DFT results

BSb [P42/mnm] was studied in r2SCAN, where its mh* (harmonic average over directions) equals 0.260 mₑ.